{"formula": "Ga3PtBa4", "sg": "Pmm2", "xc": "r2SCAN", "number of electrons in occupied 4p states per Ga atom": 2.8, "centroid of the occupied Ga 4p PDOS (EF = 0) [eV]": -1.75}
{"formula": "C2H6Te2", "sg": "C2/c", "xc": "r2SCAN+rVV10", "number of electrons in occupied 2p states per C atom": 3.5, "C 2p-band center vs. VBM (occupied states) [eV]": -5.29, "number of electrons in occupied 1s states per H atom": 0.6, "H 1s-band center vs. VBM (occupied states) [eV]": -5.74, "number of electrons in occupied 5s states per Te atom": 1.8, "Te 5s-band center vs. VBM (occupied states) [eV]": -10.49}
{"formula": "CoLa4Ge2", "sg": "P2_1/m", "xc": "r2SCAN", "number of electrons in occupied 5d states per La atom": 2.2, "centroid of the occupied La 5d PDOS (EF = 0) [eV]": -1.70, "number of electrons in occupied 4f states per La atom": 0.2, "centroid of the occupied La 4f PDOS (EF = 0) [eV]": -1.39, "number of electrons in occupied 3d states per Co atom": 7.9, "centroid of the occupied Co 3d PDOS (EF = 0) [eV]": -1.97}
{"formula": "In3Au2Y", "sg": "Pmc2_1", "xc": "r2SCAN", "number of electrons in occupied 5p states per In atom": 2.2, "centroid of the occupied In 5p PDOS (EF = 0) [eV]": -3.52}
{"formula": "InCeKSe3", "sg": "P2_1/m", "xc": "r2SCAN+rVV10", "number of electrons in occupied 3p states per K atom": 6.0, "centroid of the occupied K 3p PDOS (EF = 0) [eV]": -14.35, "number of electrons in occupied 5d states per Ce atom": 1.9, "number of electrons in occupied 4f states per Ce atom": 1.1, "centroid of the occupied Ce 4f PDOS (EF = 0) [eV]": -0.50, "number of electrons in occupied 5s states per In atom": 1.2}
{"formula": "MgLiFrPo2", "sg": "I-4m2", "xc": "r2SCAN+rVV10", "number of electrons in occupied 6p states per Po atom": 5.2, "Po 6p-band center vs. VBM (occupied states) [eV]": -1.21}
{"formula": "Ga4Ir2Sc3", "sg": "C2/m", "xc": "r2SCAN", "number of electrons in occupied 3d states per Sc atom": 1.8, "centroid of the occupied Sc 3d PDOS (EF = 0) [eV]": -2.28, "number of electrons in occupied 5d states per Ir atom": 8.0, "centroid of the occupied Ir 5d PDOS (EF = 0) [eV]": -2.76, "number of electrons in occupied 4s states per Ga atom": 1.1, "centroid of the occupied Ga 4s PDOS (EF = 0) [eV]": -6.89}
{"formula": "MnZn4Se5", "sg": "I-4", "xc": "r2SCAN+rVV10", "number of electrons in occupied 3d states per Zn atom": 10, "Zn 3d-band center vs. VBM (occupied states) [eV]": -6.49, "number of electrons in occupied 3d states per Mn atom": 5.3, "Mn 3d-band center vs. VBM (occupied states) [eV]": -2.56, "number of electrons in occupied 4p states per Se atom": 5.2, "Se 4p-band center vs. VBM (occupied states) [eV]": -2.60}